Simulation summary

Crystal & Symmetry & System & Theory & Remark & Result \\
\hline
MoSi$_{2}$ & I4/mmm & Zr$_\text{Si}$, chemical potentials bounded by the elemental phases or spontaneous vacancy formation, competing compounds not considered & RPBE on r2SCAN geometries & not checked against measurements; may not be converged with the cell's size & Zr impurity formation energy in the Mo-rich limit, referenced to bulk Zr 1.23 eV; Zr impurity formation energy in the Si-rich limit, referenced to bulk Zr 1.92 eV \\
hexagonal La2O3 & P-3m1 & Co on La's site, charge -2, spin 1, about C1 symmetry, nucleus: La with 7 O at 2.38 to 2.76 Å, 4.78 Å from the atom with the most spin & r2SCAN on HSE06 geometries & hardly checked against measurements for such a metal; the isotropic part lacks core polarization & ¹³⁹La Fermi contact hyperfine coupling 6.28 MHz; anisotropic ¹³⁹La hyperfine coupling constant b (A∥ = a + 2b) 0.85 MHz \\
C on O's site with added H near the interface of amorphous HfO2 on amorphous InGaZnO4 & - & 6.7 Å into the amorphous InGaZnO4 from interface 1 & DFT (r2SCAN) & one site in one model; includes a wider rearrangement of the stack; the passivant doesn't stay bonded at the defect; not checked against measurements & energy required to remove the H atom to a free neutral atom at fixed defect charge +2 2.81 eV \\
TiN(001)/a-Al$_{2}$O$_{3}$/TiN(001) stack with 5.2 extra O atoms per nm² & - & N atom (bonded to 6 Ti at 2.10 to 2.17 Å; 3.0 Å from the defect's centre; 2.1 Å into the electrode from the electrode's outer plane) at O on N's site (4.3 Å into the electrode from the electrode's outer plane) in a stack & r2SCAN ΔSCF & atoms' shifts narrowly missed their lab check; one small model of the interface; the stack has a lower, rebuilt form & N 1s XPS peak position in binding energy (E$_{F}$ = 0, calibrated to one measured peak) 397.17 eV; N 1s BE shift vs. the mean BE inside the defect-free electrode -0.11 eV \\
Si_2O≡Si dangling bond near the Si(001)/HfSiO$_{4}$ interface & - & 0.7 Å into the Si from interface 1, the upper (001) face of Si against HfSiO4, total charge 0, reaction: among the atoms of Si• + HCl, a step that breaks O-Hf and O-H and forms Si-H and Si-Cl & RPBE & one path at one site in one model; the start was held apart, and is no minimum; not checked against measurements & initial-state energy relative to the isolated neutral dangling bond and gas-phase HCl 1.40 eV \\
zincblende BP & F$\bar{4}$3m & Ta$_\text{i}$, charge +1, defect conc. 1E20 cm-3, w/o free-carrier scattering & PBEsol (partly with r2SCAN force constants) + T-matrix and Boltzmann transport & the same calculation in r2SCAN missed its lab check on dopants that give free carriers; from a small supercell, whose images affect the defect strongly & avg. phonon-defect relaxation rate 1/τ$_{def}$ (f = 1.5 THz) 2.8 ns⁻¹; avg. phonon-defect relaxation rate 1/τ$_{def}$ (f = 2 THz) 12 ns⁻¹; avg. phonon-defect relaxation rate 1/τ$_{def}$ (f = 3 THz) 290 ns⁻¹; avg. phonon-defect relaxation rate 1/τ$_{def}$ (f = 4 THz) 450 ns⁻¹; avg. phonon-defect relaxation rate 1/τ$_{def}$ (f = 6 THz) 230 ns⁻¹; avg. phonon-defect relaxation rate 1/τ$_{def}$ (f = 8 THz) 240 ns⁻¹ \\
AlN(0001) slab with three F adatoms per four first-layer Al atoms & - & C atom (bonded to H, N and C; C-N 1.35 Å, C-C 1.38 Å) of intact adsorbed pyridine, adsorption density 1.00 nm⁻² & r2SCAN ΔSCF on r2SCAN+rVV10 geometries & its lab check passed, but had no case like this; the slab has an unscreened polarization field; the slab's own field lowers the top's lines by roughly 0.55 eV against the substrate's; a bond of the surface opens & C 1s core-level binding energy (CLBE, from the surface's pre-adsorption vacuum level, aligned to one measured peak) 291.49 eV \\
gaseous La(NEtMe)(OH) & - & name: (ethylmethylamido)(hydroxo)lanthanum & ωB97M-V//ωB97X-D3(BJ) & not checked against measurements & EA_ad 0.62 eV \\
Ge4SeS3 & P-1 & Ti on Ge's site, an ordered alloy, on the 2i site with 3 S neighbours at a mean 2.44 Å & r2SCAN+rVV10 & - & distance between Ti and its nearest neighbor S in the -2 charge state 2.47 Å; Ti displacement from the ideal lattice site, charge state -2 0.77 Å \\
zincblende Si$_{0.5}$Ge$_{0.5}$ & - & Y$_\text{Si}$, an ordered alloy, charge 0, spin 1/2, about Cs symmetry, nucleus: Si with 4 Ge at 2.39 to 2.40 Å, 5.5 Å from the atom with the most spin, mean of 3 alike & hybrid DFT (HSE06) & sensitive to the k-mesh; rough, as it's sensitive to the k-mesh; the isotropic part lacks core polarization & eigenvalue of A(²⁹Si) closest to zero -21.0 MHz; intermediate-magnitude principal value of the ²⁹Si hyperfine tensor -21.4 MHz; ²⁹Si principal hyperfine coupling constant of largest magnitude -33.1 MHz \\
Ge vacancy near the HfO$_{2}$/Ge(001) interface & - & 0.5 Å into the Ge from interface 1, the upper (001) face of Ge against HfO2, at a site bonded to 2 Ge + 2 O & hybrid DFT (HSE06) & one site in one model; this method missed its lab check & Fermi contact coupling of 73Ge at the atom carrying the most spin, charge state -1 -343.0 MHz \\
gas-phase protolysis ScCp2Cl + CH3OH → Sc(CH3O)CpCl + CpH & - & - & ωB97X-D3(BJ) & - & ΔS$_{r}$(T = 298 K, P = 1 bar) 22.4 J/(mol K); ZPE correction to ΔH$_{rxn}$ -4.8 kJ/mol \\